MS2 predicts that CsBeBr3 (Cmc2_1) has a directional harmonic mean hole mass ⟨1/mh*⟩⁻¹ of 1.781 m_0.
PBEsol gives ScGaAlN3 (P3m1) a directional harmonic mean hole mass ⟨1/mh*⟩⁻¹ of 0.681 m_0, a Voigt–Reuss–Hill shear modulus of 144.2 GPa, a polycrystalline Young's modulus (Hill) of 358.4 GPa, a c11 of 471.0 GPa and a c12 of 131.2 GPa.
rVV10 predicts that thallium trichlorostannate (R-3) (remark: doubtful) has a directional harmonic mean hole mass ⟨1/mh*⟩⁻¹ of 2.020 m_0.
r2SCAN gives BeZnSn2P2As2 (P1) a directional harmonic mean hole mass ⟨1/mh*⟩⁻¹ of 0.204 m_0.
HISS predicts that KRbI2BrCl (P1) (remark: doubtful) has a directional harmonic mean hole mass ⟨1/mh*⟩⁻¹ of 2.183 m_0.
r2SCAN gives Cs2CaCdP2 (P-4m2) (remark: doubtful) a directional harmonic mean hole mass ⟨1/mh*⟩⁻¹ of 0.977 m_0.
r2SCAN gives MgZn3S3Te (P3m1) a directional harmonic mean hole mass ⟨1/mh*⟩⁻¹ of 0.332 m_0.
PBEsol gives Ga3B4P7 (I-4m2) (remark: doubtful: the gap is so narrow that the bands may be inverted) a directional harmonic mean hole mass ⟨1/mh*⟩⁻¹ of 0.244 m_0.
r²SCAN+D3(BJ)-ATM predicts that Al3GaS6 (P1) has a directional harmonic mean hole mass ⟨1/mh*⟩⁻¹ of 1.537 m_0.
r2SCAN gives NaLiO2 (P-6m2) a directional harmonic mean hole mass ⟨1/mh*⟩⁻¹ of 2.392 m_0.
BEEF-vdW gives HfSnPtSe5S (P1) (remark: doubtful) a directional harmonic mean hole mass ⟨1/mh*⟩⁻¹ of 0.494 m_0.
r2SCAN predicts that KRhSe2 (P-3m1) has a directional harmonic mean hole mass ⟨1/mh*⟩⁻¹ of 1.415 m_0.